Simulation summary

Formula  Space group  System  Theory  Remark  Result
RuPtO4  I41md  neutral Pt vacancy, 24-atom cell, from the pure elements  PET-OMat-S (machine-learned potential)  -  E_form 2.00 eV
Ta2NbAl9  I4/mmm  Fe substituting for Al (site 4 of 4), 1 in 36  HSE06  -  density of states N(E) averaged over approximately EF ± 0.4 eV 0.158 states/eV per atom; spin polarization P close to the Fermi level -4.80 %; net spin magnetic moment per cell 4.217 Bohr magnetons; maximum site-projected spin moment 3.469 Bohr magnetons
VW₅Mo₆  Immm  neutral antisite vanadium on the Mo sublattice (next to 1 V and 7 W), supercell size: 24 atoms, reference: pure elements  MACE-MPA-0 (machine-learned potential)  -  E_form -0.32 eV
L12 TiRh₃  -  Y incorporated on the Ti sublattice, Y doping level: 12.5%  HSE12s  -  density of states N(E) averaged over approximately EF ± 0.4 eV 0.591 states/eV per atom
In4AlP4Sb  Cm  (11-20) surface, 4.2 Å film  HSE06  -  conduction band minimum below the vacuum level 3.43 eV
Po  Pm-3m  (311) surface, 7.0 Å film  r2SCAN  -  specific surface energy 0.28 J/m2
InMnGaF₆(112̄0) surface  P312  film 5.4 angstroms in thickness  r2SCAN+rVV10  -  theoretical band-gap energy 3.45 eV
MoWPd2Pt2  Pmm2  -  PET-OMat-S (machine-learned potential)  -  Hill-averaged shear modulus GH 107.4 GPa; Hill-averaged Young's modulus 280.7 GPa; largest normal-mode wavenumber at the simulation cell's Brillouin-zone center 205.4 1/cm; ΔH_mix relative to MoWPt₄ (Pmmn) and MoWPd₄ (Pmmn) -23.77 meV/atom; ν (Hill average) 0.307; vL (polycrystal) 4.904 km s⁻¹
BaCu₂In(101̄0) surface  P6₃/mmc  film 3.9 angstroms in thickness  r2SCAN  -  mean NN distance 2.649 Å; film thickness measured between the outermost atomic centers 2.334 Å; minimum distance between any two atoms 2.422 Å
Ba2Zn3In4Sn  P-4m2  neutral Zn vacancy (5-fold site), 30-atom cell, from the pure elements  r2SCAN  -  E_form 0.49 eV
CoNi3Cu4  P-4m2  Pt substituting for Co, 1 in 4  BEEF-vdW  -  density of states N(E) averaged over approximately EF ± 0.4 eV 1.026 states/eV per atom; spin polarization P close to the Fermi level -50.10 %; net spin magnetic moment per cell 9.1 Bohr magnetons; maximum site-projected spin moment 1.663 Bohr magnetons
Y₂RhSn  P2₁/m  -  HSE06  doubtful: it includes the strain energy of another functional's geometry  heat of formation -0.95 eV atom⁻¹
Ba₂InPbP(010) surface  P2₁/m  film 7.1 angstroms in thickness  r2SCAN  -  mean NN distance 2.846 Å; film thickness measured between the outermost atomic centers 5.572 Å; minimum distance between any two atoms 2.489 Å
MnCoZn2  P4mm  Li substituting for Zn (next to 4 Co and 8 Zn), 1 in 16  r2SCAN  -  substitution energy -0.05 eV
KGeTe₃(001) surface  P1̄  film 6.5 angstroms in thickness  HSE06  -  theoretical band-gap energy 0.64 eV
1T-NbS₂  -  Ni incorporated on the Nb sublattice, sublattice concentration 1/9  HSE06+D3(BJ)  -  density of states N(E) averaged over approximately EF ± 0.4 eV 0.338 states/eV per atom
Ti5TaIn4  P4/mmm  (101) surface, 11.7 Å film  r2SCAN  -  mean NN distance 2.821 Å; film thickness measured between the outermost atomic centers 10.99 Å; minimum distance between any two atoms 2.588 Å
Ti₆PdSn  Pm3̄  W incorporated on the Ti sublattice, sublattice concentration 1/24  PBEsol  -  substitution energy 0.40 eV
In₂TeSe  R3̄m  -  WC  doubtful: it includes the strain energy of another functional's geometry  heat of formation -0.35 eV atom⁻¹
K₅PtAuO₂  P4/mmm  neutral H in an interstitial position, supercell size: 36 atoms, reference: pure elements  HSE06  doubtful: it includes the strain energy of another functional's geometry  E_form 0.48 eV
ScMnGe(101̄0) surface  P6̄2m  film 22.6 angstroms in thickness  HSE06  doubtful  WF 3.26 eV
LiLuTe₂(112̄0) surface  R3̄m  film 14.7 angstroms in thickness  r2SCAN  -  ionization potential (IP) 5.02 eV
TaNb₂Mo₃(100) surface  Cmm2  film 9.6 angstroms in thickness  PBEsol  -  density of states N(E) averaged over approximately EF ± 0.2 eV 1.123 states/eV per atom
Cu3Sn  P63/mmc  -  HSE12s  -  density of states N(E) averaged over approximately EF ± 0.4 eV 0.210 states/eV per atom